Relaxed structures from a DFT study of the reaction Se-Se + HCl → Se-Cl + H-Se of one molecule with one Se-Se bond in amorphous GeSe2

They can include metastable forms, forms that only their symmetry keeps from distorting, and reference structures, such as a clean host or a free molecule. Many lattices were held, and may come from another functional. Learned potentials proposed many of the starting structures, and made any amorphous part.

A cell of the film with the gas or its products, at a minimum along the reaction's path (1 Cl, 34 Ge, 1 H and 68 Se atoms), relaxed in r2SCAN+rVV10:
104
Lattice="14.85 -0.4396 0.6758 -0.4417 14.331 0.0771 0.707 0.0677 14.2996" pbc="T T T"
Se 12.319 0.119 0.63
Se 2.858 4.137 0.918
Se 6.62 3.337 0.989
Se 13.385 5.997 0.954
Se 0.298 9.648 0.993
Ge 4.354 2.247 1.458
Se 10.185 3.281 1.647
Ge 12.97 8.262 1.553
Se 8.535 9.743 2.169
Ge 12.207 4.395 2.306
Se 2.856 12.986 2.404
Se 14.126 3.008 2.472
Se 6.385 6.963 2.629
Ge 13.084 0.902 2.75
Ge 8.841 7.3 2.802
Cl 12.846 11.999 2.872
Ge 6.287 4.66 2.953
Ge 5.151 12.014 2.958
Se 9.707 -0.048 3.096
Se 3.169 8.465 3.056
Ge 0.834 8.849 3.145
Se 11.815 8.729 3.574
Se 14.284 13.645 3.576
Se 6.12 -0.005 3.705
Se 1.569 1.862 3.683
Se 4.064 4.324 3.778
H 2.634 0.887 4.021
Se 7.87 3.68 4.419
Se 11.43 0.86 4.455
Se 11.336 4.915 4.465
Se 14.814 6.329 4.589
Se 0.379 10.503 4.796
Ge 12.545 6.89 4.865
Ge 7.71 13.928 4.907
Se 3.293 7.932 5.341
Se 3.881 11.889 5.359
Se 7.848 11.617 5.507
Se 8.344 7.5 5.569
Ge 1.077 2.236 6.03
Ge 2.4 10.056 5.957
Ge 4.36 3.794 6.069
Ge 7.712 5.245 6.164
Se 8.913 0.936 6.664
Se 5.105 1.717 6.743
Se 1.694 0.084 6.831
Se 13.597 2.339 6.757
Ge 5.869 11.483 6.752
Se 2.12 4.181 6.887
Se 12.14 7.661 7.077
Se 5.616 5.472 7.247
Ge 9.864 7.143 7.407
Se 5.922 9.218 7.353
Se 9.43 4.827 7.742
Se 0.339 7.297 8.225
Se 2.045 10.813 8.163
Se 12.515 13.163 8.187
Se 5.42 13.191 8.297
Ge 7.845 0.103 8.627
Ge 13.139 1.105 8.743
Ge 5.026 2.762 9.041
Ge 1.491 0.428 9.154
Ge 0.289 9.51 9.159
Se 9.297 8.479 9.296
Se 3.86 7.206 9.512
Se 11.149 1.978 9.662
Ge 5.714 8.702 9.672
Se 12.865 9.873 9.76
Se 7.172 1.897 9.968
Se 3.69 0.537 10.11
Se 7.522 7.19 10.12
Se 8.677 12.972 10.106
Se 0.57 6.008 10.174
Ge 13.096 12.183 10.242
Se 14.799 1.687 10.372
Se 0.453 12.819 10.413
Se 5.747 10.805 10.677
Ge 10.609 0.12 11.094
Ge 2.2 7.473 11.151
Se 0.981 9.467 11.419
Se 12.086 7.029 11.478
Se 2.325 3.593 11.646
Se 9.108 4.325 11.883
Se 5.842 4.593 11.871
Se 11.83 13.016 12.056
Ge 3.156 1.485 12.287
Se 9.402 9.756 12.497
Ge 11.111 5.207 12.658
Se 12.853 3.569 12.806
Ge 3.835 4.859 13.016
Ge 5.451 10.73 13.044
Se 3.28 11.688 13.014
Se 9.752 0.935 13.172
Ge 11.155 8.342 13.229
Se 2.855 7.011 13.344
Se 5.288 1.026 13.378
Ge 7.554 5.457 13.477
Se 1.804 0.32 13.834
Se 5.996 8.692 14.137
Se 7.079 12.124 14.1
Ge 11.683 1.994 14.152
Se 12.706 9.799 14.263
Ge 3.423 13.552 14.449
Ge 8.059 9.926 14.472
Se 10.538 6.518 14.63

A cell of the film after the reaction (1 Cl, 34 Ge, 1 H and 68 Se atoms), relaxed in r2SCAN+rVV10:
104
Lattice="14.85 -0.4396 0.6758 -0.4417 14.331 0.0771 0.707 0.0677 14.2996" pbc="T T T"
Se 12.316 0.127 0.64
Se 2.862 4.126 0.927
Se 13.38 6 0.946
Se 6.627 3.336 1
Se 0.289 9.661 0.967
Ge 4.364 2.243 1.47
Ge 12.964 8.269 1.527
Se 10.183 3.289 1.648
Se 8.531 9.749 2.157
Ge 12.205 4.404 2.307
Se 2.854 12.991 2.409
Se 14.124 3.017 2.487
Se 6.387 6.962 2.631
Ge 13.082 0.912 2.757
Ge 8.845 7.307 2.803
Cl 12.828 12.008 2.881
Ge 6.293 4.66 2.962
Se 3.159 8.461 3.02
Ge 5.143 12.001 2.952
Se 9.704 -0.034 3.107
Ge 0.828 8.861 3.118
Se 11.807 8.748 3.545
Se 14.273 13.65 3.59
Se 6.132 -0.027 3.714
Se 1.57 1.851 3.692
Se 4.067 4.324 3.785
H 2.617 0.855 4.021
Se 7.877 3.69 4.434
Se 11.426 0.883 4.461
Se 11.331 4.937 4.462
Se 14.803 6.35 4.576
Ge 12.536 6.918 4.847
Se 0.386 10.521 4.767
Ge 7.721 13.905 4.921
Se 3.282 7.923 5.303
Se 3.889 11.882 5.355
Se 7.862 11.591 5.521
Se 8.327 7.528 5.559
Ge 2.399 10.049 5.934
Ge 1.087 2.232 6.042
Ge 4.37 3.799 6.076
Ge 7.717 5.269 6.167
Se 8.921 0.916 6.675
Se 5.12 1.722 6.747
Se 1.708 0.082 6.843
Se 13.609 2.338 6.777
Ge 5.874 11.468 6.753
Se 2.128 4.181 6.891
Se 12.132 7.725 7.047
Se 5.623 5.477 7.257
Se 5.819 9.199 7.345
Ge 9.862 7.186 7.388
Se 9.445 4.87 7.74
Se 2.043 10.791 8.145
Se 0.332 7.275 8.238
Se 12.53 13.155 8.193
Se 5.427 13.181 8.294
Ge 7.852 0.088 8.639
Ge 13.151 1.095 8.758
Ge 5.039 2.757 9.049
Ge 1.504 0.419 9.166
Ge 0.292 9.494 9.156
Se 9.28 8.535 9.266
Se 3.873 7.157 9.544
Se 11.155 1.961 9.669
Ge 5.705 8.687 9.672
Se 12.868 9.863 9.77
Se 7.181 1.883 9.979
Se 3.704 0.533 10.117
Se 7.541 7.213 10.117
Se 8.678 12.954 10.121
Se 0.559 6.003 10.197
Ge 13.109 12.172 10.246
Se 14.809 1.674 10.39
Se 0.47 12.801 10.412
Se 5.682 10.795 10.665
Ge 10.617 0.103 11.102
Ge 2.201 7.461 11.163
Se 1 9.467 11.411
Se 12.057 7.024 11.45
Se 2.337 3.591 11.65
Se 9.099 4.314 11.901
Se 5.849 4.597 11.885
Se 11.85 13.011 12.061
Ge 3.172 1.486 12.293
Se 9.4 9.774 12.486
Ge 11.104 5.208 12.656
Se 12.848 3.572 12.805
Ge 3.84 4.858 13.027
Ge 5.44 10.723 13.038
Se 3.273 11.691 13.018
Se 9.757 0.924 13.175
Ge 11.146 8.346 13.206
Se 5.299 1.019 13.39
Se 2.849 7.006 13.36
Ge 7.556 5.459 13.494
Se 1.808 0.324 13.83
Se 5.998 8.686 14.124
Se 7.07 12.121 14.083
Ge 11.681 1.998 14.155
Se 12.707 9.801 14.229
Ge 8.056 9.929 14.46
Ge 3.422 13.552 14.453
Se 10.539 6.532 14.621

A cell of the film after the gas was taken out (34 Ge and 68 Se atoms), relaxed in r2SCAN+rVV10:
102
Lattice="14.85 -0.4396 0.6758 -0.4417 14.331 0.0771 0.707 0.0677 14.2996" pbc="T T T"
Se 12.584 0.278 0.687
Se 2.923 4.037 0.881
Se 13.386 6.093 0.912
Se 6.701 3.305 0.965
Se 0.252 9.817 0.985
Ge 4.45 2.16 1.403
Ge 12.96 8.351 1.497
Se 10.245 3.308 1.668
Se 8.535 9.711 2.134
Ge 12.236 4.499 2.307
Se 2.996 13.028 2.356
Se 14.209 3.244 2.647
Se 6.359 6.918 2.604
Ge 13.246 1.101 2.832
Ge 8.823 7.265 2.787
Ge 6.294 4.611 2.924
Ge 5.252 11.995 2.92
Se 0.187 0.16 3.015
Se 3.158 8.521 2.961
Se 9.909 -0.145 3.091
Ge 0.838 8.976 3.113
Se 11.771 8.851 3.492
Se 1.733 1.825 3.589
Se 6.278 -0.036 3.684
Se 4.064 4.25 3.762
Se 7.904 3.701 4.41
Se 11.309 5.074 4.431
Se 11.559 0.847 4.491
Se 14.793 6.465 4.542
Ge 12.531 7.042 4.818
Se 0.462 10.608 4.801
Ge 7.862 13.88 4.882
Se 3.311 7.947 5.233
Se 3.98 11.905 5.332
Se 8.312 7.558 5.521
Se 7.965 11.567 5.511
Ge 1.152 2.195 5.903
Ge 2.487 10.079 5.929
Ge 4.408 3.759 6.054
Ge 7.726 5.291 6.132
Se 9.048 0.909 6.637
Se 5.216 1.706 6.723
Se 13.67 2.316 6.724
Ge 5.962 11.47 6.723
Se 1.794 0.068 6.777
Se 2.164 4.126 6.837
Se 12.119 7.838 7.015
Se 5.623 5.493 7.195
Ge 9.864 7.234 7.345
Se 5.791 9.205 7.327
Se 9.471 4.914 7.697
Se 0.37 7.275 8.218
Se 2.141 10.764 8.161
Se 12.593 13.155 8.196
Se 5.55 13.178 8.28
Ge 7.97 0.098 8.606
Ge 13.231 1.104 8.722
Ge 5.115 2.743 9.015
Ge 1.577 0.421 9.089
Ge 0.353 9.493 9.143
Se 9.286 8.573 9.227
Se 3.919 7.157 9.555
Se 11.251 1.985 9.67
Ge 5.748 8.694 9.659
Se 12.938 9.883 9.764
Se 7.273 1.897 9.931
Se 3.781 0.52 10.057
Se 7.583 7.218 10.094
Se 8.785 12.985 10.128
Se 0.6 5.994 10.173
Ge 13.198 12.191 10.25
Se 14.893 1.675 10.346
Se 0.566 12.817 10.38
Se 5.814 10.805 10.642
Ge 10.73 0.131 11.112
Ge 2.234 7.448 11.162
Se 12.082 7.032 11.412
Se 1.033 9.453 11.409
Se 2.41 3.572 11.603
Se 9.164 4.282 11.894
Se 5.906 4.607 11.851
Se 11.965 13.048 12.078
Ge 3.261 1.468 12.232
Se 9.426 9.801 12.448
Ge 11.151 5.217 12.645
Se 12.924 3.61 12.828
Ge 3.897 4.836 13.001
Ge 5.492 10.704 12.999
Se 3.324 11.651 12.976
Se 9.891 0.898 13.225
Ge 11.168 8.366 13.154
Se 5.396 0.989 13.309
Se 2.874 6.969 13.358
Ge 7.613 5.436 13.475
Se 1.921 0.295 13.776
Se 6.038 8.661 14.077
Se 7.097 12.108 14.082
Ge 11.782 2.03 14.191
Se 12.722 9.846 14.16
Ge 8.085 9.91 14.429
Ge 3.534 13.516 14.393
Se 10.557 6.567 14.583

A cell of the film with the gas or its products, at a minimum along the reaction's path (1 Cl, 34 Ge, 1 H and 68 Se atoms), relaxed in r2SCAN+rVV10:
104
Lattice="14.2692 0.4928 0.2556 0.4714 14.204 0.0246 0.2429 0.0458 15.202" pbc="T T T"
Se 6.636 6.139 0.219
Ge 5.175 4.31 0.288
Se 10.582 5.569 0.327
Se 2.975 5.14 0.408
Se 5.465 10.111 0.84
Ge 3.232 8.986 0.901
Se 1.735 11.204 0.882
Ge 3.538 13.023 0.94
Se 9.458 11.541 0.961
Se 1.58 0.704 1.428
Se 12.198 9.213 1.726
Ge 10.661 13.446 1.745
Ge 8.034 2.551 1.82
Se 5.632 2.96 2.298
Se 0.537 6.429 2.646
Se 8.995 7.859 2.585
Ge 10.123 9.939 2.58
Se 8.302 0.414 2.737
Ge 4.957 10.616 3.039
Se 8.882 4.35 3.138
Se 12.659 13.308 3.07
Se 4.337 12.912 3.209
Se 3.24 9.055 3.429
Se 5.418 6.776 3.599
Ge 13.084 8.325 3.73
Ge 6.607 4.686 3.902
Ge 7.312 8.143 4.188
Se 3.147 4.498 4.258
Se 6.82 10.425 4.535
Ge 0.999 5.318 4.705
Se 10.049 10.929 4.727
Ge 12.273 11.648 4.765
Se 14.083 10.148 4.856
Se 11.079 1.391 5.042
Se 11.421 7.331 5.121
Se 0.98 13.713 5.265
Se 13.583 4.233 5.485
Se 6.327 3.384 5.875
Se 8.166 7.159 6.197
Se 4.287 12.004 6.342
Se 10.189 3.097 6.432
Ge 4.029 3.867 6.406
Ge 12.878 6.211 6.635
Se 0.746 6.785 6.555
Se 4.458 8.211 6.602
Ge 13.152 14.584 6.564
Se 2.508 2.104 6.707
Se 12.23 12.425 7.009
Ge 2.101 12.541 7.021
Se 5.598 0.539 7.496
Ge 6.629 8.278 7.574
Se 1.405 10.344 7.579
Ge 3.788 10.147 7.768
Se 7.25 10.562 7.935
Se 4.14 5.284 8.312
Se 9.554 13.975 8.308
Ge 10.327 1.804 8.418
Ge 3.503 0.971 8.519
Se 11.62 5.892 8.611
Se 12.66 1.387 8.666
Ge 12.702 10.015 8.755
Se 0.63 3.755 9.005
Se 2.252 13.658 9.125
Ge 7.137 0.647 9.294
Se 10.395 9.964 9.675
Se 6.705 7.507 9.8
Ge 2.794 4.155 9.933
Se 7.381 2.903 10.03
Ge 6.459 9.895 10.077
Se 4.138 10.417 10.098
Ge 13.356 5.743 10.258
Se 9.72 2.976 10.367
Se 13.426 11.795 10.36
Se 14.131 8.027 10.484
Se 3.851 2.116 10.567
Se 6.42 13.288 10.638
Ge 11.352 11.303 11.31
Se 2.95 5.546 11.847
Se 12.434 4.422 12.011
Se 7.589 10.165 12.12
Se 10.133 13.198 12.13
Se 8.828 5.608 12.171
Se 10.341 7.45 12.2
Ge 7.867 12.53 12.37
Se 1.715 9.388 12.497
Ge 13.844 8.924 12.723
Se 0.993 13.37 12.957
Se 4.38 11.275 13.128
Se 0.955 2.832 13.325
Se 11.877 10.062 13.34
Ge 11.909 6.178 13.516
Ge 3.038 3.888 13.593
Se 5.189 2.809 13.723
H 9.4 8.379 13.749
Ge 2.104 11.397 13.707
Ge 4.77 13.64 13.754
Se 13.936 7.138 14.265
Se 7.168 13.365 14.433
Ge 8.761 5.072 14.493
Ge 0.6 0.846 14.646
Se 8.558 2.696 14.667
Cl 8.655 8.852 14.763
Se 11.75 14.333 14.88
Se 12.579 2.004 15.39

A cell of the film after the reaction (1 Cl, 34 Ge, 1 H and 68 Se atoms), relaxed in r2SCAN+rVV10:
104
Lattice="14.2692 0.4928 0.2556 0.4714 14.204 0.0246 0.2429 0.0458 15.202" pbc="T T T"
Se 10.479 5.359 0.221
Se 6.558 5.937 0.453
Ge 5.086 4.129 0.65
Se 2.893 4.998 0.727
Se 5.66 10.2 0.721
Ge 3.438 9.048 0.791
Se 1.896 11.226 0.828
Se 9.407 11.627 0.922
Ge 3.578 13.152 0.884
Se 1.484 0.686 1.428
Se 12.254 9.25 1.593
Ge 10.61 13.487 1.83
Se 8.874 8.004 2.154
Ge 7.973 2.491 2.286
Ge 10.164 9.969 2.423
Se 0.594 6.465 2.599
Se 5.566 2.909 2.769
Ge 5.119 10.76 2.901
Se 12.714 13.259 2.961
Se 4.469 13.035 3.123
Se 8.389 0.341 3.15
Se 3.391 9.209 3.319
Se 8.809 4.385 3.453
Se 5.391 6.934 3.535
Ge 13.153 8.395 3.599
Ge 7.358 8.258 3.939
Ge 6.538 4.856 4.103
Se 3.174 4.773 4.456
Se 6.918 10.515 4.453
Se 10.139 10.885 4.617
Ge 0.957 5.425 4.715
Se 14.206 10.188 4.702
Ge 12.36 11.635 4.678
Se 11.442 7.409 4.897
Se 11.333 1.388 4.962
Se 1.226 13.681 5.259
Se 13.567 4.309 5.505
Se 8.345 7.277 5.903
Se 6.237 4.011 6.315
Se 10.396 3.031 6.398
Se 4.49 11.937 6.393
Ge 12.802 6.333 6.527
Ge 13.364 14.523 6.486
Se 0.645 6.888 6.558
Se 4.673 8.135 6.559
Ge 3.872 4.236 6.679
Se 2.405 2.399 6.881
Se 12.39 12.388 6.919
Ge 2.305 12.521 7.048
Se 5.48 0.754 7.329
Ge 6.88 8.284 7.456
Se 1.554 10.319 7.558
Ge 3.927 10.044 7.727
Se 7.479 10.558 7.92
Se 9.606 13.864 8.017
Ge 10.487 1.631 8.3
Se 11.512 6.274 8.485
Ge 3.483 1.149 8.556
Se 12.809 1.249 8.618
Se 3.691 5.69 8.573
Ge 12.813 9.923 8.838
Ge 7.192 0.612 8.951
Se 2.39 13.66 9.141
Se 7.59 2.91 9.463
Se 0.303 3.79 9.601
Se 7.105 7.447 9.658
Se 10.611 9.706 9.993
Ge 6.682 9.787 10.03
Se 4.337 10.217 10.044
Se 9.801 2.755 10.244
Ge 2.591 4.304 10.182
Se 13.517 11.889 10.247
Ge 13.106 6.107 10.274
Se 6.463 13.398 10.437
Se 14.273 8.207 10.497
Se 3.792 2.282 10.61
Ge 11.489 11.407 11.273
Se 11.348 5.517 11.746
Se 10.197 13.3 11.929
Se 7.63 10.292 12.143
Se 3.034 5.53 12.184
Ge 7.906 12.652 12.17
Se 7.99 4.485 12.314
H 7.692 3.057 12.548
Se 1.912 9.4 12.532
Ge 14.04 8.984 12.787
Se 4.434 11.446 13.007
Se 0.88 13.351 12.968
Cl 8.436 7.38 13.326
Se 0.84 2.864 13.41
Se 12.322 10.507 13.492
Se 10.363 8.855 13.584
Ge 11.583 6.8 13.726
Ge 2.189 11.484 13.659
Ge 4.806 13.775 13.684
Ge 2.94 3.82 13.872
Se 4.992 2.566 14.136
Se 13.884 7.113 14.209
Se 7.241 13.534 14.231
Ge 8.562 4.815 14.574
Ge 0.478 0.841 14.656
Se 11.647 14.311 14.935
Se 8.477 2.483 15.188
Se 12.466 2.007 15.343

A cell of the film after the gas was taken out (34 Ge and 68 Se atoms), relaxed in r2SCAN+rVV10:
102
Lattice="14.2692 0.4928 0.2556 0.4714 14.204 0.0246 0.2429 0.0458 15.202" pbc="T T T"
Ge 5.208 4.384 0.273
Se 6.757 6.147 0.286
Se 3.025 5.255 0.408
Se 10.666 5.363 0.404
Ge 3.254 9.043 0.819
Se 5.503 10.144 0.776
Se 1.746 11.251 0.878
Se 9.394 11.53 0.92
Ge 3.529 13.086 0.944
Se 1.562 0.747 1.458
Se 12.221 9.209 1.677
Ge 10.625 13.437 1.679
Ge 7.997 2.523 1.819
Se 8.867 7.955 2.228
Se 5.602 2.972 2.264
Ge 10.134 9.934 2.492
Se 0.558 6.434 2.637
Se 8.27 0.372 2.712
Ge 4.985 10.648 2.975
Se 12.61 13.298 3.027
Se 8.848 4.297 3.167
Se 4.345 12.926 3.207
Se 3.275 9.067 3.354
Se 5.361 6.785 3.511
Ge 13.128 8.366 3.697
Ge 6.567 4.693 3.887
Ge 7.285 8.16 3.97
Se 3.128 4.498 4.288
Se 6.825 10.415 4.484
Ge 0.987 5.341 4.714
Se 10.053 10.851 4.671
Ge 12.261 11.637 4.728
Se 14.14 10.216 4.761
Se 11.103 1.39 5.09
Se 11.451 7.416 5.095
Se 0.995 13.633 5.337
Se 13.566 4.264 5.512
Se 6.278 3.412 5.88
Se 8.22 7.156 5.948
Ge 3.981 3.866 6.44
Se 4.347 11.946 6.418
Se 10.274 3.111 6.492
Se 4.543 8.145 6.538
Ge 12.863 6.259 6.63
Se 0.729 6.823 6.551
Ge 13.146 14.514 6.606
Se 2.457 2.099 6.749
Se 12.19 12.364 6.987
Ge 2.144 12.464 7.084
Ge 6.742 8.224 7.45
Se 5.561 0.622 7.524
Se 1.464 10.253 7.622
Ge 3.846 10.035 7.763
Se 7.333 10.49 7.951
Se 4.079 5.296 8.34
Se 9.527 13.986 8.256
Ge 10.335 1.783 8.463
Ge 3.462 0.976 8.566
Se 11.592 6.021 8.612
Se 12.655 1.299 8.718
Ge 12.722 9.892 8.792
Se 0.558 3.798 9.043
Se 2.288 13.583 9.186
Ge 7.119 0.594 9.309
Se 6.924 7.346 9.646
Se 10.43 9.806 9.723
Ge 2.732 4.174 9.961
Ge 6.58 9.688 10.076
Se 4.243 10.165 10.094
Se 7.38 2.811 10.16
Ge 13.316 5.836 10.278
Se 13.395 11.767 10.325
Se 9.721 2.894 10.45
Se 14.141 8.091 10.537
Se 3.76 2.123 10.619
Se 6.406 13.151 10.552
Ge 11.336 11.254 11.286
Se 2.897 5.592 11.854
Se 12.369 4.597 12.05
Se 10.092 13.152 12.049
Se 7.611 10.057 12.191
Se 8.89 5.726 12.262
Ge 7.839 12.449 12.315
Se 1.691 9.474 12.486
Se 10.171 7.696 12.755
Ge 13.837 8.972 12.79
Se 0.998 13.457 12.964
Se 4.349 11.366 13.095
Se 0.911 2.924 13.405
Se 11.876 10.137 13.398
Ge 3.016 3.964 13.623
Ge 11.888 6.299 13.646
Se 5.177 2.891 13.706
Ge 2.088 11.474 13.705
Ge 4.765 13.705 13.75
Se 13.967 7.201 14.339
Se 7.18 13.381 14.351
Ge 8.828 5.008 14.514
Ge 0.573 0.904 14.678
Se 8.508 2.645 14.666
Se 11.748 14.316 14.832
Se 12.531 2.003 15.394

A cell of the film with the gas or its products, at a minimum along the reaction's path (1 Cl, 34 Ge, 1 H and 68 Se atoms), relaxed in r2SCAN+rVV10:
104
Lattice="14.4688 0.1733 -0.3084 0.1747 14.6776 0.3222 -0.3135 0.3205 15.156" pbc="T T T"
Ge 10.189 3.89 0.115
Ge 1.631 2.947 0.537
Se 11.522 8.992 0.554
Ge 2.568 8.992 0.736
Se 6.455 12.393 0.653
Se 4.2 7.301 0.817
Se 12.219 4.857 0.867
Se 0.954 5.204 0.925
Ge 14.42 0.676 1.021
Ge 4.901 14.274 0.999
Ge 6.951 2.762 1.218
Se 14.573 12.952 1.372
Se 8.214 9.88 1.647
Se 10.282 13.075 1.621
Se 9.247 2.599 1.855
Se 6.273 4.969 1.918
Se 12.361 1.448 1.953
Se 5.766 1.05 2.293
Se 1.699 1.622 2.511
Ge 10.199 8.72 2.526
Se 1.462 9.435 2.783
Ge 5.682 11.882 2.82
Se 3.767 13.212 2.905
Ge 11.627 5.591 3.01
Se 9.456 6.553 2.984
Se 5.328 9.531 3.148
Ge 9.142 11.672 3.13
Se 13.365 7.163 3.294
Ge 11.6 14.209 3.26
Ge 6.172 4.521 4.248
Ge 3.269 9.575 4.296
Se 10.522 10.151 4.372
Se 7.37 12.474 4.443
Se 9.924 0.285 4.616
Se 13.115 12.99 4.625
Se 11.523 3.933 4.685
Se 7.345 2.552 4.861
Se 3.969 3.939 4.989
Se 2.658 11.533 5.491
Se 7.016 6.359 5.639
Ge 13.332 7.609 5.633
Se 14.365 9.739 5.633
Se 3.475 7.703 5.706
Ge 5.295 2.286 6.052
Ge 11.677 13.858 6.335
Se 4.7 14.739 6.263
Ge 10.623 5.332 6.393
Se 11.128 7.629 6.488
Ge 1.593 8.282 7.037
Se 8.339 5.184 7.124
Se 10.529 11.932 7.205
Se 0.355 6.285 7.414
Se 12.56 0.622 7.489
Ge 3.175 11.348 7.796
Ge 10.469 1.901 7.949
Se 5.552 11.578 7.889
Se 2.11 2.289 7.97
Se 11.864 4.163 8.106
Se 5.969 2.854 8.245
Se 1.769 13.199 8.343
Ge 3.438 14.885 8.278
Se 12.819 9.44 9.03
Se 2.325 9.454 8.972
Ge 3.855 3.435 9.13
Se 3.645 5.806 9.144
Ge 9.836 12.387 9.428
Ge 6.031 12.852 9.838
Se 8.135 14.033 9.794
Se 8.88 10.274 9.915
Se 9.841 7.073 10.114
Ge 11.149 5.112 10.264
Se 10.814 1.4 10.353
Se 4.537 14.598 10.374
Ge 11.949 7.993 10.691
Se 11.745 12.991 10.725
Se 7.743 3.884 10.927
Ge 12.902 10.935 10.861
Se 13.156 6.01 11.152
Ge 9.985 3.301 11.399
Se 3.718 3.044 11.465
Ge 3.644 5.412 11.508
Se 0.681 11.427 11.563
Se 5.677 11.593 11.819
Ge 7.874 10.806 11.999
Se 11.946 9.515 12.513
Se 1.956 6.686 12.555
Se 5.443 6.334 12.785
Ge 7.114 4.694 13.063
Se 7.854 8.842 13.316
Se 11.047 3.177 13.497
Se 9.147 12.174 13.496
H 11.27 13.523 13.805
Ge 0.836 11.062 13.894
Se 3.33 0.551 14.008
Se 6.611 2.626 14.043
Cl 11.15 14.792 14.02
Se 13.824 12.958 14.237
Se -0.145 1.904 14.394
Se 8.607 5.975 14.38
Se 0.264 8.864 14.64
Se 3.407 3.736 14.675
Ge 9.225 10.171 14.71
Se 3.022 11.25 14.726
Ge 2.585 5.985 14.795

A cell of the film with the gas or its products, at a minimum along the reaction's path (1 Cl, 34 Ge, 1 H and 68 Se atoms), relaxed in r2SCAN+rVV10:
104
Lattice="14.4688 0.1733 -0.3084 0.1747 14.6776 0.3222 -0.3135 0.3205 15.156" pbc="T T T"
Ge 10.15 3.735 0.126
Ge 1.455 3.252 0.385
Se 0.664 5.525 0.409
Se 11.57 8.975 0.545
Se 4.096 7.5 0.566
Ge 2.467 9.194 0.627
Se 6.433 12.459 0.601
Se 12.197 4.691 0.902
Ge 4.878 14.351 1.008
Ge 14.409 0.905 1.057
Ge 6.827 2.917 1.296
H 13.712 12.907 1.337
Se 8.245 9.902 1.603
Se 10.352 13.051 1.651
Se 12.242 1.456 1.913
Se 9.095 2.865 2.05
Se 6.007 5.064 2.027
Se 0.623 13.12 2.008
Se 5.727 1.115 2.319
Se 1.566 2.086 2.454
Ge 10.206 8.665 2.479
Se 1.397 9.542 2.705
Ge 5.725 11.908 2.776
Se 9.385 6.504 2.858
Ge 11.533 5.506 3.013
Se 5.288 9.561 3.044
Se 3.843 13.261 2.961
Ge 9.179 11.634 3.121
Se 13.273 7.091 3.252
Ge 11.596 14.224 3.323
Ge 3.23 9.612 4.203
Se 10.56 10.088 4.331
Ge 6.128 4.601 4.359
Se 7.401 12.445 4.42
Se 9.879 0.277 4.643
Se 13.154 13.074 4.691
Se 11.485 3.911 4.78
Se 7.32 2.609 4.877
Se 3.967 3.994 5.207
Se 2.597 11.525 5.453
Ge 13.259 7.543 5.591
Se 3.413 7.689 5.552
Se 14.29 9.681 5.565
Se 7.06 6.421 5.703
Ge 5.307 2.258 6.104
Se 4.671 14.726 6.249
Ge 11.609 13.809 6.353
Ge 10.576 5.257 6.53
Se 11.069 7.555 6.495
Ge 1.547 8.229 6.923
Se 10.498 11.795 7.06
Se 8.28 5.191 7.234
Se 0.339 6.219 7.314
Se 12.466 0.567 7.535
Ge 3.118 11.309 7.753
Se 5.489 11.501 7.915
Se 2.112 2.268 8.006
Ge 10.382 1.788 8.145
Se 6.002 2.667 8.323
Se 11.743 4.061 8.3
Se 1.718 13.179 8.273
Ge 3.408 14.848 8.266
Se 2.299 9.364 8.875
Se 3.815 5.773 8.978
Se 12.747 9.272 8.954
Ge 3.902 3.396 9.124
Ge 9.719 12.239 9.241
Se 8.081 13.958 9.539
Ge 5.985 12.819 9.83
Se 8.792 10.162 9.887
Se 9.816 6.934 10.28
Se 4.452 14.513 10.385
Se 10.925 1.278 10.508
Ge 11.128 4.988 10.545
Se 11.558 12.88 10.59
Ge 11.941 7.899 10.714
Ge 12.834 10.875 10.691
Se 7.77 3.657 10.949
Se 13.173 5.946 11.265
Se 0.672 11.355 11.306
Ge 3.774 5.528 11.358
Se 3.696 3.159 11.475
Ge 9.984 3.082 11.626
Se 5.787 11.67 11.894
Ge 7.982 10.85 12.017
Se 2.07 6.91 12.227
Se 11.931 9.527 12.433
Se 5.589 6.419 12.64
Se 13.747 13.19 12.887
Ge 7.159 4.683 12.999
Se 7.923 8.896 13.357
Se 9.403 12.199 13.425
Ge 0.717 11.204 13.711
Se 10.404 2.306 13.808
Se 3.195 0.644 14.098
Se 14.175 2.271 14.069
Se 6.431 2.76 14.14
Se 8.888 5.871 14.117
Cl 12.292 14.113 14.38
Ge 2.44 6.244 14.518
Se 0.147 9.066 14.544
Se 3.284 4.024 14.621
Ge 9.32 10.238 14.703
Se 2.836 11.52 14.666
